Relaxed structures from a DFT study of CH3CH(CH3)OH adsorbed on Ru(0001) precovered with 1.3 dmbd per nm²

They can include metastable forms and reference structures, such as a clean host or a free molecule. Learned potentials proposed many of the starting structures, and made any amorphous part.

A slab (C15H28ORu100), relaxed in rev-vdW-DF2 with the first 50 atoms held:
144
Lattice="13.5531 0 0 -6.7765 11.7373 0 0 0 25" pbc="T T F"
Ru 0 1.565 6
Ru 2.711 1.565 6
Ru 5.421 1.565 6
Ru 8.132 1.565 6
Ru 10.842 1.565 6
Ru -1.355 3.912 6
Ru 1.355 3.912 6
Ru 4.066 3.912 6
Ru 6.777 3.912 6
Ru 9.487 3.912 6
Ru -2.711 6.26 6
Ru 0 6.26 6
Ru 2.711 6.26 6
Ru 5.421 6.26 6
Ru 8.132 6.26 6
Ru -4.066 8.607 6
Ru -1.355 8.607 6
Ru 1.355 8.607 6
Ru 4.066 8.607 6
Ru 6.776 8.607 6
Ru -5.421 10.955 6
Ru -2.711 10.955 6
Ru 0 10.955 6
Ru 2.711 10.955 6
Ru 5.421 10.955 6
Ru 1.355 0.782 8.138
Ru 4.066 0.782 8.138
Ru 6.777 0.782 8.138
Ru 9.487 0.782 8.138
Ru 12.198 0.782 8.138
Ru 0 3.13 8.138
Ru 2.711 3.13 8.138
Ru 5.421 3.13 8.138
Ru 8.132 3.13 8.138
Ru 10.843 3.13 8.138
Ru -1.355 5.477 8.138
Ru 1.355 5.477 8.138
Ru 4.066 5.477 8.138
Ru 6.777 5.477 8.138
Ru 9.487 5.477 8.138
Ru -2.711 7.825 8.138
Ru 0 7.825 8.138
Ru 2.711 7.825 8.138
Ru 5.421 7.825 8.138
Ru 8.132 7.825 8.138
Ru -4.066 10.172 8.138
Ru -1.355 10.172 8.138
Ru 1.355 10.172 8.138
Ru 4.066 10.172 8.138
Ru 6.777 10.172 8.138
Ru -0.001 10.952 10.229
Ru -0.004 1.568 10.269
Ru 2.705 1.567 10.251
Ru 5.429 1.558 10.28
Ru 8.128 1.567 10.271
Ru 10.848 1.565 10.278
Ru -1.355 3.915 10.27
Ru 1.351 3.914 10.287
Ru 4.061 3.919 10.271
Ru 6.787 3.914 10.283
Ru 9.488 3.913 10.284
Ru -2.713 6.268 10.266
Ru 0.004 6.255 10.28
Ru 2.711 6.265 10.262
Ru 5.428 6.262 10.259
Ru 8.126 6.266 10.274
Ru -4.067 8.606 10.274
Ru -1.357 8.594 10.282
Ru 1.357 8.61 10.29
Ru 4.077 8.597 10.281
Ru 6.77 8.605 10.267
Ru -5.415 10.971 10.272
Ru -2.714 10.961 10.289
Ru 2.709 10.954 10.284
Ru 5.414 10.962 10.268
Ru 1.339 0.818 12.333
Ru 9.524 0.799 12.337
Ru 12.201 0.787 12.338
Ru -0.008 3.126 12.34
Ru 8.165 3.141 12.333
Ru 10.838 3.136 12.342
Ru 2.69 3.153 12.338
Ru 5.407 3.168 12.345
Ru 6.784 5.444 12.335
Ru -1.378 5.464 12.331
Ru 1.375 5.462 12.332
Ru 4.032 5.497 12.319
Ru 9.51 5.457 12.335
Ru -2.689 7.8 12.327
Ru 2.714 7.828 12.326
Ru -1.381 10.146 12.334
Ru -4.071 10.192 12.348
Ru 1.398 10.182 12.35
Ru 4.041 10.194 12.326
Ru 6.795 10.23 12.339
Ru 6.804 0.768 12.427
Ru 0.007 7.783 12.38
Ru 5.394 7.827 12.438
Ru 8.135 7.846 12.409
Ru 4.079 0.802 12.46
C 7.997 9.332 14.122
C -0.163 11.022 14.066
C 4.336 2.226 14.159
H -1.013 10.248 14.214
H 5.187 3.001 14.254
H 7.111 10.02 14.322
C 6.238 0.631 14.494
C 4.751 0.88 14.523
C 7.833 7.939 14.55
H -4.655 9.832 14.54
H 0.761 10.589 14.516
H 7.029 5.224 14.638
C 6.485 7.369 14.626
C 5.289 8.151 14.608
H 3.441 2.639 14.659
O -0.136 7.788 14.667
H -0.77 7.048 14.787
H 5.335 9.22 14.836
H 1.479 5.614 14.98
H 4.397 7.662 15.011
H 1.843 8.069 15.039
H 5.335 5.596 15.101
C 6.371 5.958 15.159
H -3.659 7.805 15.169
H 9.034 6.26 15.271
H 8.156 1.098 15.39
C 8.923 7.345 15.415
H 2.87 0.344 15.463
C 7.091 1.338 15.527
H 6.99 2.432 15.458
H -2.676 10.791 15.517
C 3.946 0.142 15.575
C 0.99 7.639 15.598
C 1.251 6.178 15.902
H 6.691 5.936 16.218
H 0.376 5.713 16.387
H 6.791 1.034 16.549
H 8.711 7.532 16.486
H 4.254 0.47 16.587
H 2.111 6.08 16.582
H 0.484 9.515 16.569
C 0.701 8.471 16.837
H -0.165 8.065 17.384
H 1.57 8.461 17.511

A slab (C15H28ORu100), relaxed in rev-vdW-DF2 with the first 50 atoms held:
144
Lattice="13.5531 0 0 -6.7765 11.7373 0 0 0 25" pbc="T T F"
Ru 0 1.565 6
Ru 2.711 1.565 6
Ru 5.421 1.565 6
Ru 8.132 1.565 6
Ru 10.842 1.565 6
Ru -1.355 3.912 6
Ru 1.355 3.912 6
Ru 4.066 3.912 6
Ru 6.777 3.912 6
Ru 9.487 3.912 6
Ru -2.711 6.26 6
Ru 0 6.26 6
Ru 2.711 6.26 6
Ru 5.421 6.26 6
Ru 8.132 6.26 6
Ru -4.066 8.607 6
Ru -1.355 8.607 6
Ru 1.355 8.607 6
Ru 4.066 8.607 6
Ru 6.776 8.607 6
Ru -5.421 10.955 6
Ru -2.711 10.955 6
Ru 0 10.955 6
Ru 2.711 10.955 6
Ru 5.421 10.955 6
Ru 1.355 0.782 8.138
Ru 4.066 0.782 8.138
Ru 6.777 0.782 8.138
Ru 9.487 0.782 8.138
Ru 12.198 0.782 8.138
Ru 0 3.13 8.138
Ru 2.711 3.13 8.138
Ru 5.421 3.13 8.138
Ru 8.132 3.13 8.138
Ru 10.843 3.13 8.138
Ru -1.355 5.477 8.138
Ru 1.355 5.477 8.138
Ru 4.066 5.477 8.138
Ru 6.777 5.477 8.138
Ru 9.487 5.477 8.138
Ru -2.711 7.825 8.138
Ru 0 7.825 8.138
Ru 2.711 7.825 8.138
Ru 5.421 7.825 8.138
Ru 8.132 7.825 8.138
Ru -4.066 10.172 8.138
Ru -1.355 10.172 8.138
Ru 1.355 10.172 8.138
Ru 4.066 10.172 8.138
Ru 6.777 10.172 8.138
Ru 5.423 6.261 10.233
Ru -0.001 10.951 10.23
Ru -0.005 1.566 10.267
Ru 2.703 1.566 10.252
Ru 5.428 1.555 10.281
Ru 8.13 1.567 10.274
Ru 10.849 1.567 10.28
Ru -1.357 3.915 10.271
Ru 1.351 3.912 10.283
Ru 4.061 3.92 10.276
Ru 6.792 3.903 10.272
Ru 9.487 3.91 10.283
Ru -2.715 6.27 10.271
Ru 0.003 6.254 10.282
Ru 2.711 6.265 10.269
Ru 8.13 6.268 10.283
Ru -4.059 8.608 10.251
Ru -1.357 8.593 10.281
Ru 1.356 8.609 10.288
Ru 4.072 8.604 10.271
Ru 6.764 8.6 10.279
Ru -5.415 10.966 10.272
Ru -2.713 10.961 10.29
Ru 2.71 10.953 10.285
Ru 5.411 10.961 10.27
Ru 1.34 0.812 12.33
Ru 9.524 0.794 12.337
Ru 12.203 0.789 12.339
Ru -0.008 3.125 12.338
Ru 2.686 3.146 12.332
Ru 5.412 3.138 12.336
Ru 8.16 3.142 12.335
Ru 10.837 3.137 12.343
Ru 6.803 5.446 12.344
Ru -1.378 5.467 12.331
Ru 1.372 5.457 12.328
Ru 4.034 5.505 12.344
Ru 9.51 5.465 12.341
Ru -2.708 7.801 12.33
Ru 2.71 7.843 12.327
Ru -1.386 10.144 12.332
Ru -4.062 10.183 12.337
Ru 4.05 10.193 12.333
Ru 6.786 10.22 12.347
Ru 6.804 0.767 12.427
Ru 0.006 7.782 12.377
Ru 8.123 7.859 12.441
Ru 1.4 10.179 12.35
Ru 4.076 0.804 12.464
Ru 5.398 7.806 12.454
C 5.628 6.347 14.114
C 7.899 9.3 14.142
C -0.158 11.011 14.058
C 4.343 2.214 14.166
H 6.487 5.579 14.236
H -1.009 10.237 14.209
H 5.201 2.983 14.252
H 7.046 10.07 14.261
C 6.244 0.618 14.495
C 4.757 0.868 14.527
C 6.021 7.695 14.514
C 7.506 7.947 14.512
H 0.765 10.574 14.507
H 4.723 5.916 14.592
H -4.754 9.717 14.631
H 3.451 2.632 14.666
O -0.129 7.809 14.659
H -0.843 7.149 14.792
H 1.21 5.456 14.958
H 1.876 7.845 14.984
H 8.163 1.075 15.391
H 8.243 6.116 15.442
H -4.139 7.448 15.409
H 4.124 8.17 15.444
H 2.873 0.33 15.456
C 7.1 1.32 15.528
H 7.005 2.415 15.461
C 8.347 7.208 15.534
H 5.281 9.514 15.461
H -2.682 10.77 15.495
C 3.947 0.122 15.568
C 0.99 7.53 15.568
C 5.19 8.421 15.552
C 1.076 6.051 15.879
H 0.161 5.699 16.387
H 6.797 1.017 16.55
H 1.932 5.851 16.542
H 0.751 9.464 16.525
H 4.255 0.435 16.585
H 8.042 7.497 16.559
H 5.515 8.134 16.572
C 0.839 8.404 16.802
H -0.057 8.118 17.375
H 1.717 8.29 17.455

A slab (C15H28ORu100), relaxed in rev-vdW-DF2 with the first 50 atoms held:
144
Lattice="13.5531 0 0 -6.7765 11.7373 0 0 0 25" pbc="T T F"
Ru 0 1.565 6
Ru 2.711 1.565 6
Ru 5.421 1.565 6
Ru 8.132 1.565 6
Ru 10.842 1.565 6
Ru -1.355 3.912 6
Ru 1.355 3.912 6
Ru 4.066 3.912 6
Ru 6.777 3.912 6
Ru 9.487 3.912 6
Ru -2.711 6.26 6
Ru 0 6.26 6
Ru 2.711 6.26 6
Ru 5.421 6.26 6
Ru 8.132 6.26 6
Ru -4.066 8.607 6
Ru -1.355 8.607 6
Ru 1.355 8.607 6
Ru 4.066 8.607 6
Ru 6.776 8.607 6
Ru -5.421 10.955 6
Ru -2.711 10.955 6
Ru 0 10.955 6
Ru 2.711 10.955 6
Ru 5.421 10.955 6
Ru 1.355 0.782 8.138
Ru 4.066 0.782 8.138
Ru 6.777 0.782 8.138
Ru 9.487 0.782 8.138
Ru 12.198 0.782 8.138
Ru 0 3.13 8.138
Ru 2.711 3.13 8.138
Ru 5.421 3.13 8.138
Ru 8.132 3.13 8.138
Ru 10.843 3.13 8.138
Ru -1.355 5.477 8.138
Ru 1.355 5.477 8.138
Ru 4.066 5.477 8.138
Ru 6.777 5.477 8.138
Ru 9.487 5.477 8.138
Ru -2.711 7.825 8.138
Ru 0 7.825 8.138
Ru 2.711 7.825 8.138
Ru 5.421 7.825 8.138
Ru 8.132 7.825 8.138
Ru -4.066 10.172 8.138
Ru -1.355 10.172 8.138
Ru 1.355 10.172 8.138
Ru 4.066 10.172 8.138
Ru 6.777 10.172 8.138
Ru -0.001 10.952 10.234
Ru -0.005 1.569 10.271
Ru 2.704 1.568 10.252
Ru 5.43 1.557 10.28
Ru 8.128 1.566 10.273
Ru 10.847 1.566 10.279
Ru -1.354 3.915 10.272
Ru 1.35 3.915 10.285
Ru 4.06 3.92 10.272
Ru 6.788 3.914 10.282
Ru 9.489 3.913 10.284
Ru -2.714 6.266 10.271
Ru 0.004 6.256 10.276
Ru 2.711 6.263 10.262
Ru 5.427 6.263 10.261
Ru 8.127 6.267 10.274
Ru -4.067 8.606 10.275
Ru -1.361 8.595 10.277
Ru 1.358 8.611 10.284
Ru 4.078 8.598 10.278
Ru 6.77 8.605 10.266
Ru -5.414 10.971 10.273
Ru -2.712 10.96 10.29
Ru 2.707 10.954 10.286
Ru 5.415 10.963 10.269
Ru 1.337 0.817 12.332
Ru 9.522 0.798 12.339
Ru 12.201 0.786 12.339
Ru -0.007 3.128 12.34
Ru 8.165 3.139 12.334
Ru 10.838 3.134 12.342
Ru 2.69 3.154 12.34
Ru 5.407 3.17 12.342
Ru 6.785 5.444 12.338
Ru -1.366 5.476 12.336
Ru 1.369 5.477 12.338
Ru 4.03 5.501 12.318
Ru 9.511 5.457 12.333
Ru -2.674 7.802 12.331
Ru 0.003 7.784 12.347
Ru 2.7 7.829 12.324
Ru -1.369 10.14 12.347
Ru -4.069 10.191 12.349
Ru 4.039 10.19 12.328
Ru 6.796 10.229 12.339
Ru 6.805 0.766 12.435
Ru 5.392 7.829 12.433
Ru 8.135 7.846 12.407
Ru 1.388 10.17 12.356
Ru 4.075 0.805 12.451
C 4.309 2.246 14.143
C 8.012 9.327 14.122
C -0.183 11.044 14.091
H 5.164 3.017 14.247
H -1.056 10.281 14.212
H 7.125 10.01 14.327
C 6.203 0.649 14.505
C 4.718 0.902 14.52
C 7.855 7.933 14.548
H -4.639 9.828 14.536
H 3.412 2.665 14.636
H 7.042 5.208 14.595
C 6.51 7.359 14.627
H 0.044 7.779 14.623
C 5.311 8.136 14.611
H 0.704 10.595 14.588
H 2.078 8.61 14.824
H 5.358 9.206 14.839
H 4.423 7.651 15.024
H 5.36 5.589 15.11
C 6.399 5.942 15.142
H -3.627 7.79 15.138
H 1.72 6.024 15.179
H 9.062 6.249 15.251
H 8.114 1.12 15.415
C 8.956 7.334 15.396
H 2.828 0.383 15.452
C 7.049 1.367 15.536
H 6.95 2.461 15.456
H -2.727 10.821 15.518
C 3.903 0.174 15.569
C 0.509 7.761 15.657
O 1.6 8.685 15.684
H 0.13 5.631 15.875
C 0.973 6.337 15.929
H 6.75 5.899 16.19
H -0.856 9.269 16.411
H 8.761 7.521 16.471
H 4.208 0.503 16.581
H 6.738 1.072 16.556
H -1.417 7.585 16.626
C -0.536 8.244 16.647
H 1.432 6.276 16.929
H -0.12 8.241 17.666

A slab (C15H28ORu100), relaxed in rev-vdW-DF2 with the first 50 atoms held:
144
Lattice="13.5531 0 0 -6.7765 11.7373 0 0 0 25" pbc="T T F"
Ru 0 1.565 6
Ru 2.711 1.565 6
Ru 5.421 1.565 6
Ru 8.132 1.565 6
Ru 10.842 1.565 6
Ru -1.355 3.912 6
Ru 1.355 3.912 6
Ru 4.066 3.912 6
Ru 6.777 3.912 6
Ru 9.487 3.912 6
Ru -2.711 6.26 6
Ru 0 6.26 6
Ru 2.711 6.26 6
Ru 5.421 6.26 6
Ru 8.132 6.26 6
Ru -4.066 8.607 6
Ru -1.355 8.607 6
Ru 1.355 8.607 6
Ru 4.066 8.607 6
Ru 6.776 8.607 6
Ru -5.421 10.955 6
Ru -2.711 10.955 6
Ru 0 10.955 6
Ru 2.711 10.955 6
Ru 5.421 10.955 6
Ru 1.355 0.782 8.138
Ru 4.066 0.782 8.138
Ru 6.777 0.782 8.138
Ru 9.487 0.782 8.138
Ru 12.198 0.782 8.138
Ru 0 3.13 8.138
Ru 2.711 3.13 8.138
Ru 5.421 3.13 8.138
Ru 8.132 3.13 8.138
Ru 10.843 3.13 8.138
Ru -1.355 5.477 8.138
Ru 1.355 5.477 8.138
Ru 4.066 5.477 8.138
Ru 6.777 5.477 8.138
Ru 9.487 5.477 8.138
Ru -2.711 7.825 8.138
Ru 0 7.825 8.138
Ru 2.711 7.825 8.138
Ru 5.421 7.825 8.138
Ru 8.132 7.825 8.138
Ru -4.066 10.172 8.138
Ru -1.355 10.172 8.138
Ru 1.355 10.172 8.138
Ru 4.066 10.172 8.138
Ru 6.777 10.172 8.138
Ru -0.001 10.952 10.229
Ru -0.004 1.568 10.269
Ru 2.705 1.567 10.251
Ru 5.429 1.558 10.28
Ru 8.128 1.567 10.271
Ru 10.847 1.565 10.278
Ru -1.355 3.915 10.27
Ru 1.351 3.914 10.287
Ru 4.061 3.919 10.271
Ru 6.787 3.914 10.282
Ru 9.488 3.913 10.284
Ru -2.713 6.268 10.266
Ru 0.004 6.255 10.28
Ru 2.711 6.265 10.262
Ru 5.428 6.262 10.259
Ru 8.126 6.266 10.274
Ru -4.067 8.606 10.274
Ru -1.357 8.594 10.281
Ru 1.357 8.61 10.29
Ru 4.077 8.597 10.28
Ru 6.77 8.605 10.268
Ru -5.415 10.971 10.272
Ru -2.714 10.961 10.289
Ru 2.709 10.954 10.285
Ru 5.414 10.962 10.268
Ru 1.339 0.818 12.333
Ru 9.524 0.799 12.338
Ru 12.201 0.787 12.338
Ru -0.008 3.125 12.34
Ru 8.165 3.142 12.334
Ru 10.838 3.136 12.342
Ru 2.69 3.152 12.338
Ru 5.407 3.168 12.345
Ru 6.784 5.444 12.335
Ru -1.378 5.465 12.331
Ru 1.375 5.462 12.332
Ru 4.032 5.497 12.319
Ru 9.509 5.458 12.335
Ru -2.689 7.8 12.327
Ru 2.714 7.828 12.326
Ru -1.381 10.146 12.334
Ru -4.07 10.192 12.347
Ru 4.041 10.194 12.326
Ru 6.795 10.23 12.339
Ru 6.804 0.768 12.428
Ru 0.007 7.783 12.38
Ru 5.394 7.826 12.44
Ru 8.134 7.846 12.41
Ru 1.397 10.182 12.35
Ru 4.079 0.802 12.46
C 7.993 9.329 14.123
C -0.164 11.022 14.066
C 4.335 2.226 14.159
H -1.015 10.248 14.214
H 5.187 3 14.254
H 7.108 10.02 14.32
C 6.236 0.631 14.494
C 4.749 0.88 14.523
C 7.822 7.937 14.549
H -4.659 9.825 14.543
H 0.758 10.588 14.518
H 7.006 5.226 14.639
C 6.47 7.373 14.624
C 5.278 8.162 14.608
H 3.44 2.64 14.658
O -0.139 7.791 14.665
H -0.799 7.074 14.781
H 5.329 9.231 14.835
H 1.385 5.553 14.972
H 4.383 7.677 15.011
H 1.851 7.992 15.035
H 5.312 5.605 15.098
C 6.349 5.963 15.159
H -3.674 7.795 15.176
H 9.013 6.253 15.275
H 8.154 1.098 15.392
C 8.906 7.338 15.419
H 2.867 0.345 15.461
C 7.089 1.337 15.528
H 6.987 2.432 15.46
H -2.68 10.791 15.515
C 3.943 0.143 15.573
C 0.982 7.596 15.594
C 1.183 6.125 15.895
H 6.667 5.941 16.219
H 0.29 5.696 16.38
H 6.788 1.033 16.55
H 8.691 7.526 16.489
H 4.251 0.47 16.586
H 2.039 5.989 16.574
H 0.554 9.489 16.566
C 0.728 8.438 16.834
H -0.152 8.068 17.382
H 1.597 8.392 17.508
